First-principles data

At the HSE06 level, H-decorated O vacancy near the interface of amorphous SiO2 on amorphous InGaZnO4 (interface model 2) (6.4 Å into the amorphous InGaZnO4 from interface 2) (remark: one site in one model; includes a wider rearrangement of the stack; a lower structure may be missing; the passivant doesn't stay bonded at the defect; not checked against measurements) shows a ΔE_pass relative to H2 molecules, EF at mid-gap of a-InGaZnO4 (negative = exothermic) of -1.83 eV.
According to HISS, substitutional tin (Sn_In) with additional hydrogen near the a-HfO2/a-In3GaZn2O8 heterointerface (6.6 Å into the amorphous In3GaZn2O8 from interface 1) (remark: one site in one model; not checked against measurements) has a ΔE_pass relative to H2 molecules, EF at mid-gap of a-In3GaZn2O8 (negative = exothermic) of -1.76 eV.
According to r2SCAN, an O vacancy with added H near the interface of amorphous HfO2 on amorphous In2O3 (2.0 Å into the amorphous HfO2 from interface 1) (remark: one site in one model; a lower structure may be missing; the passivant doesn't stay bonded at the defect; not checked against measurements) has a ΔE_pass relative to H2 molecules, EF at mid-gap of a-In2O3 (negative = exothermic) of -2.14 eV.
According to HISS, an O vacancy with added 2 H near the interface of amorphous Al2O3 on amorphous InGaZnO4 (0.4 Å into the amorphous Al2O3 from interface 2) (remark: one site in one model; includes a wider rearrangement of the stack; an unsure charge correction; a lower structure may be missing; the passivant doesn't stay bonded at the defect; not checked against measurements) has a ΔE_pass relative to H2 molecules, EF at mid-gap of a-InGaZnO4 (negative = exothermic) of -3.84 eV.
According to HISS, an O dangling bond (backed by one Si) with added H near the interface of SiO2 on Si(001) (model 4) (3.1 Å into the amorphous SiO2 from interface 2) (remark: one site in one model; a lower structure may be missing; the same calculation in HSE06 missed its lab check) has a ΔE_rxn for passivation (ref. molecular H2, EF at Si midgap, neg. = exothermic) of -1.75 eV.